We ran BLYP on FeCoHfSi₂ in I-4m2 and found that its DOS within ~0.2 eV of EF is 0.509 states/eV per atom. When the (110) face of Fe₂IrAl₃ in P4/mmm (4.1 Å thick) is calculated with PBEsol+SOC, the total magnetic moment per atom is 0.72 μB per atom. We ran N12-SX on the (010) surface of Ga2AlP2Sb in Cm (4.0 Å film) and found that its ionisation energy is 5.73 eV. When the point defect Br_F in SrHF in P4/nmm (1/8 substitution) is calculated with DFT-HSE06, the theoretical largest eigenvalue gap in the neighborhood of the Fermi level is 3.872 eV and the theoretical ε(lowest unoccupied) − ε(highest occupied) is 3.872 eV. We ran DFT-r2SCAN on the point defect Si_Au in L10 AuCu in P4/mmm (1/16 substitution) and found that its substitution energy E_sub is 0.41 eV. We ran DFT-r2SCAN on a neutral Si vacancy (site 2 of 2) in TiMoSi2C4 in P3m1 (32-atom cell) and found that its DOS within ~0.4 eV of EF is 0.242 states/eV per atom. We ran OFR2 on the point defect P_C in TiNb₃CN₃ in Pm-3m (1/4 substitution) and found that its DOS within ~0.4 eV of EF is 0.424 states/eV per atom. When AgBC₄N₄ in P-43m is calculated with G0W0+BSE, the Eb (lowest direct exciton) is 1.847 eV, the energy of the first bright exciton is 5.922 eV, the strong-absorption onset (α = 10 μm⁻¹) is 5.755 eV, the reflectance (589 nm) is 4.955 % and the refractive index at 589 nm is 1.573. We ran revTPSS on the (100) face of K₂CdSiTe₄ in I-42m (12.7 Å thick) and found that its ionisation energy is 5.33 eV. When the point defect Hᵢ[0] in Sr₃Si₅ in P31m (supercell of 24 atoms) is calculated with DFT-r2SCAN, the maximum host-atom displacement is 0.073 angstrom. When CrPt₅ in P-62m is calculated with DFT-r2SCAN, the E_f is -0.14 eV per atom. We ran MS-B86bl on the (11-20) face of Zr₂Sn in P6₃/mmc (10.0 Å thick) and found that its work function φ is 3.92 eV. We ran DFT-HSE06 on the point defect Sn_In in Mg₇In in Fm-3m (1/8 substitution) (remark: doubtful) and found that its substitution energy E_sub is -0.04 eV. We ran r2SCAN+rVV10 on VTaO₄ in I-4m2 and found that its DOS within ~0.4 eV of EF is 0.283 states/eV per atom, its near-EF spin polarization is 96.24 % and its maximum local spin moment is 1.652 μ_B. When the point defect Pb_In in Ag₇In in Fm-3m (1/4 substitution) is calculated with DFT-r2SCAN, the a is 8.319 angstrom, the average bond length at the dopant site (12 nearest neighbors) is 2.986 angstrom and the relative change in mean atomic volume is 1.103 %. When the point defect V_Nb[0] (site 1 of 6) in Nb₆WC₂N₅ in P1 (supercell of 28 atoms) is calculated with DFT-r2SCAN, the DOS within ~0.4 eV of EF is 0.283 states/eV per atom. When MnV₂ZrO₆ in R3 is calculated with r2SCAN+rVV10, the theoretical largest eigenvalue gap in the neighborhood of the Fermi level is 0.271 eV and the theoretical ε(lowest unoccupied) − ε(highest occupied) is 0.000 eV. When a neutral O vacancy (next to 1 Mg, 2 Sn and 1 Zn) in Mg3ZnSn2O8 in Imm2 (28-atom cell, from the pure elements) is calculated with DFT-r2SCAN, the E_f is 4.83 eV. We ran HISS+SOC on a two-dimensional crystal of CaTlBr₃ in P2₁/m (2L) and found that its theoretical lowest direct bandgap is 4.783 eV. We ran DFT-PBEsol on MnCoPd₂Ni₆ in C2 and found that its DOS within ~0.4 eV of EF is 1.300 states/eV per atom, its near-EF spin polarization is -46.87 %, its maximum local spin moment is 3.252 μ_B and its ΔE_mix vs. Imm2 CoPdNi₃ and Imm2 MnPdNi₃ is -9.443 meV atom⁻¹. We ran HISS on a neutral N interstitial in Rh3Pt in Pm-3m (32-atom cell) and found that its DOS within ~0.4 eV of EF is 0.998 states/eV per atom. We ran DFT-r2SCAN on the point defect Pd_Co (4-fold site) in Co₅B₂P in Fmmm (1/20 substitution) and found that its substitution energy E_sub is 1.15 eV. When the point defect S_N in Zr₄N in Pm-3m (1/8 substitution) is calculated with DFT-HSE06 (remark: doubtful), the substitution energy E_sub is 0.11 eV. When the point defect Ge_Si in TaNiSi in R-3m (1/8 substitution) is calculated with r2SCAN+SOC, the substitution energy E_sub is 0.49 eV.